Relaxed structures from a DFT study of these cases:
- a C dangling bond (backed by three Si, a C adatom on the hollow site) with added H near the interface of SiO2 on the polar faces of 4H-SiC (model 3)
- a C dangling bond (backed by three Si, a C adatom on the hollow site) near the interface of SiO2 on the polar faces of 4H-SiC (model 3)

They can include metastable forms and reference structures, such as a clean host or a free molecule. Learned potentials proposed many of the starting structures, and made any amorphous part.

A periodic cell (C91H8O62Si119, charge -2), relaxed in r2SCAN:
280
Lattice="11.0972 0 0 -0.4268 11.089 0 -0.2774 0.1456 26.3739" pbc="T T T"
C 4.114 4.502 0.593
C 3.264 7.49 0.572
C 0.028 0.056 0.736
C 8.023 0.793 0.659
C 5.017 1.531 0.687
C 1.949 2.192 0.734
C 10.12 3.016 0.716
C 7.121 3.769 0.671
C 1.147 5.226 0.73
C 6.304 6.715 0.746
C 5.5 9.646 0.663
C 9.288 5.971 0.782
C 0.322 8.179 0.781
C 8.499 8.988 0.812
C 2.406 10.416 0.829
Si 3.702 2.759 1.22
Si 9.762 1.268 1.27
Si 6.727 2.026 1.309
Si 0.718 3.503 1.329
Si 8.841 4.245 1.318
Si 5.836 4.992 1.302
Si 2.858 5.745 1.261
Si 8.019 7.208 1.334
Si 5.002 7.943 1.295
Si 4.183 10.888 1.279
Si -0.112 6.459 1.363
Si 2.023 8.662 1.367
Si 10.219 9.452 1.401
Si 7.162 10.191 1.366
Si 1.614 0.554 1.61
C 3.717 2.765 3.148
C 9.724 1.28 3.192
C 6.723 2.024 3.19
C 0.742 3.501 3.22
C 8.85 4.239 3.205
C 5.853 4.982 3.185
C 2.879 5.733 3.17
C -0.103 6.462 3.241
C 8.011 7.218 3.217
C 5.006 7.944 3.191
C 2.037 8.667 3.249
C 7.161 10.165 3.235
C 4.164 10.89 3.187
C 10.173 9.43 3.272
C 1.61 0.548 3.397
Si 6.295 0.303 3.837
Si 8.434 2.514 3.829
Si 5.436 3.255 3.816
Si 2.456 4.003 3.818
Si 7.573 5.473 3.832
Si 4.581 6.218 3.821
Si 6.721 8.434 3.844
Si 3.347 1.05 3.878
Si 0.308 1.796 3.897
Si 10.561 4.738 3.851
Si 1.606 6.946 3.862
Si 9.723 7.697 3.873
Si 3.74 9.173 3.851
Si 0.769 9.887 3.936
Si 8.876 10.655 3.865
C 6.309 0.295 5.733
C 8.445 2.512 5.728
C 5.45 3.257 5.714
C 2.471 3.999 5.724
C 10.579 4.739 5.747
C 7.586 5.478 5.727
C 4.595 6.216 5.721
C 6.73 8.427 5.737
C 3.748 9.172 5.747
C 3.338 1.046 5.762
C 0.328 1.787 5.778
C 1.619 6.95 5.756
C 9.726 7.695 5.762
C 0.769 9.901 5.805
C 8.877 10.649 5.757
Si 6.73 2.025 6.349
Si 5.874 4.983 6.348
Si 1.621 0.552 6.399
Si 9.72 1.286 6.382
Si 3.75 2.773 6.368
Si 0.765 3.514 6.381
Si 8.868 4.243 6.356
Si 2.895 5.719 6.372
Si -0.09 6.465 6.387
Si 8.015 7.2 6.369
Si 5.022 7.936 6.368
Si 2.048 8.67 6.405
Si 10.152 9.414 6.405
Si 7.162 10.149 6.367
Si 4.178 10.895 6.38
C 6.724 2.021 8.231
C 8.873 4.248 8.237
C 5.866 4.985 8.235
C 1.61 0.552 8.29
C 9.719 1.281 8.258
C 3.736 2.773 8.253
C 0.764 3.514 8.269
C 2.887 5.722 8.264
C -0.089 6.474 8.277
C 8.016 7.203 8.254
C 5.014 7.932 8.257
C 2.04 8.672 8.294
C 10.151 9.419 8.293
C 7.159 10.142 8.252
C 4.166 10.892 8.262
Si 7.158 3.755 8.843
Si 10.994 0.058 8.929
Si 8.009 0.784 8.866
Si 5.008 1.537 8.877
Si 2.039 2.281 8.919
Si 10.148 3.006 8.88
Si 4.158 4.49 8.897
Si 1.183 5.239 8.914
Si 9.301 5.977 8.887
Si 6.309 6.71 8.877
Si 3.31 7.437 8.924
Si 0.333 8.195 8.943
Si 8.448 8.921 8.918
Si 5.448 9.658 8.885
Si 2.461 10.401 8.914
C 8 0.775 10.736
C 7.16 3.758 10.706
C -0.111 0.064 10.832
C 4.995 1.536 10.761
C 2.039 2.287 10.818
C 10.144 2.998 10.759
C 4.15 4.492 10.792
C 1.177 5.242 10.812
C 9.315 5.983 10.772
C 6.314 6.712 10.755
C 3.298 7.434 10.833
C 8.457 8.914 10.818
C 5.443 9.65 10.768
C 2.455 10.406 10.809
C 0.335 8.211 10.863
Si 6.723 2.028 11.305
Si 8.873 4.248 11.339
Si 5.88 4.983 11.344
Si 1.604 0.561 11.436
Si 9.67 1.291 11.43
Si 0.736 3.514 11.415
Si 8.02 7.171 11.439
Si 5.025 7.918 11.397
Si 7.157 10.143 11.388
Si 4.173 10.893 11.395
Si 3.754 2.78 11.474
Si 2.874 5.7 11.481
Si -0.09 6.477 11.466
Si 2.05 8.695 11.493
Si 10.146 9.441 11.511
C 6.721 2.007 13.11
C 8.902 4.257 13.159
C 5.867 4.984 13.157
C 1.61 0.584 13.322
C 9.624 1.295 13.341
C 0.713 3.518 13.296
C 8.03 7.134 13.339
C 5.029 7.89 13.271
C 7.143 10.118 13.261
C 4.189 10.885 13.278
C 3.782 2.781 13.433
C 2.863 5.679 13.441
C -0.064 6.492 13.383
C 2.083 8.719 13.436
C 10.159 9.46 13.481
Si 6.325 0.342 13.766
Si 0.24 1.792 13.831
Si 6.75 8.36 13.829
Si 3.362 1.031 13.908
Si 8.283 2.657 13.914
Si 10.516 4.76 13.881
Si 4.637 6.142 13.859
Si 5.653 3.298 13.956
Si 2.392 3.911 14.034
Si 7.546 5.274 13.97
Si 1.645 6.991 14.034
Si 9.706 7.684 14.007
Si 3.858 9.165 13.966
Si 8.784 10.668 13.986
Si 0.806 9.992 14.062
C 7.171 3.704 15.153
O 6.426 0.518 15.394
O 3.42 0.854 15.539
O 0.108 1.851 15.452
O 10.281 4.836 15.528
O 4.82 5.975 15.484
H 9.687 7.64 15.493
O 6.711 8.273 15.463
O 4.221 9.141 15.611
O 8.466 10.682 15.632
O 2.059 3.634 15.684
O 1.751 7.171 15.686
O 1.017 10.238 15.719
H 7.179 3.709 16.235
Si 7.112 11.097 16.44
Si 1.021 2.64 16.514
Si 5.559 8.752 16.488
Si 2.401 0.169 16.583
Si 10.538 4.872 17.11
Si 4.717 6.063 17.073
Si 1.866 6.748 17.237
O 1.707 1.44 17.346
O 6.314 9.947 17.293
O 7.903 1.196 17.463
O 0.01 3.41 17.524
O 3.191 5.891 17.531
O 5.232 7.542 17.519
O 0.613 5.847 17.572
O 5.519 4.872 17.8
O 2.734 10.535 17.807
O 9.336 5.481 18.026
O 1.823 7.872 18.408
Si 7.599 1.661 18.951
O 7.042 3.176 19.02
Si 5.73 4.105 19.198
Si 9.636 6.266 19.437
O 10.508 7.654 19.431
Si 2.586 10.533 19.414
O 4.472 3.175 19.626
O 6.522 0.681 19.688
Si 0.914 8.226 19.709
O 8.992 1.595 19.78
O 1.159 9.839 19.835
O 3.834 9.615 19.919
O 8.183 6.672 20.003
O 3.072 0.937 20.062
O 5.984 5.216 20.346
O 10.426 5.179 20.366
O 5.893 7.875 20.505
Si 3.85 2.182 20.756
Si 6.779 6.553 20.782
Si 4.782 8.931 21.035
O 1.365 7.632 21.161
Si 6.277 0.601 21.3
Si 9.05 1.684 21.386
O 5.026 1.547 21.676
O 2.92 3.05 21.746
O 9.41 3.185 21.82
Si 10.354 4.491 21.823
O 5.58 10.159 21.751
O 10.123 0.655 22
O 7.601 1.234 21.981
O 3.825 8.113 22.036
O 2.781 5.695 22.079
Si 2.469 7.275 22.294
O 0.691 4.127 22.443
O 7.114 6.39 22.362
Si 2.294 4.251 22.625
O 9.643 5.554 22.788
O 8.728 9.639 23.247
Si 8.252 5.999 23.434
Si 9.492 11.057 23.446
O 2.012 7.604 23.846
O -0.137 11.017 24.109
O 2.704 4.188 24.2
O 8.665 7.286 24.296
O 9.015 0.84 24.449
Si 8.047 8.746 24.419
O 7.755 4.914 24.49
O 6.44 8.619 24.504
O 5.272 4.136 24.592
O 5.955 11.104 24.649
O 7.133 2.435 24.653
O 4.065 6.407 24.735
O 3.955 9.115 24.664
Si 3.913 4.826 25.111
Si 3.163 7.737 25.051
Si 7.581 0.997 25.191
Si 6.745 3.879 25.201
Si 5.377 9.677 25.191
Si 0.812 0.394 25.563
O 1.343 1.971 25.682
O 8.526 9.449 25.781
O 1.739 10.553 25.772
H 4.748 1.657 25.962
H 9.876 3.186 25.992
H 0.812 5.367 26.005
H 6.047 6.857 26.026
H 9.051 6.128 26.068
H 0.043 8.337 26.057
